{"compound": "monoclinic Pb2TeBr2", "space_group": "C2/m", "method": "DFT-HSE06", "calculated band gap [eV]": 2.24}
{"compound": "hexagonal yttrium silver silicide YAgSi", "space_group": "P-6m2", "method": "RPA@r²SCAN", "remark": "doubtful: it includes the strain energy of another functional's geometry", "enthalpy of formation [eV per atom]": -0.51}
{"compound": "CsCuI2", "space_group": "P4/nmm", "method": "DFT-r2SCAN", "electron band mass [mₑ]": 0.43}
{"compound": "WRuCu2", "space_group": "Amm2", "method": "TM", "density of electronic states g(E) within roughly 0.2 eV on either side of the Fermi level [states/eV per atom]": 0.665}
{"compound": "tetragonal strontium aluminum selenide SrAl2Se4", "space_group": "I422", "method": "TASK", "remark": "doubtful", "harmonic average of the effective mass of holes over crystal directions [mₑ]": 1.302}
{"compound": "delafossite PdCoO2", "system": "+1.5% [0001] uniaxial strain, lateral dimensions fixed", "method": "LAK", "density of electronic states g(E) within roughly 0.2 eV on either side of the Fermi level [states/eV per atom]": 0.135}
{"compound": "La3Y3Bi3TeSe2", "space_group": "Cm", "method": "r²SCAN+D3(BJ)-ATM", "enthalpy of formation [eV per atom]": -1.61}
{"compound": "trigonal cesium lead thallium chloride CsPbTlCl6", "space_group": "P312", "method": "DFT-PBEsol", "mean clamped-ion dielectric constant": 3.069, "direction-averaged n(0)": 1.752}